Calculations on ZrNi3Si2 (C2/m) with r2SCAN meta-GGA yield a formation energy from the elements of -0.77 eV/atom.